At the r2SCAN+rVV10 level, the band of the O-H stretch of hydrogen-bonded OH bonded to Si (the lower in wavenumber of 2 such; one mode per cell) at the reacting site before the step O-H* + SiMe2(NMe2)2 → O-SiMe(NMe2)2* + CH4 on amorphous SiO2 with a surface OH density of 4.1 nm⁻² (simulation cell of 1.5 nm²) (remark: one small patch, and a learned potential made the glass) shows a mean length of the stretching bonds of 0.978 Å, a Cartesian force constant between the bond's two atoms (along the bond) of 41.0 eV/Å² and a hydrogen-bond length from H to O of 1.68 Å. At the PBEsol level, the band of the symmetric Si-H stretch of SiH3 bonded to Si (one mode per cell) at the reacting site after the step Si2H6(g) → Si2H5* + H* (at the two atoms of one dimer (bare Si and bare Si)) on otherwise H-covered Si(001)-2×1 (2.4 nm² cell) (remark: the product may have lower forms) shows a mean length of the stretching bonds of 1.501 Å.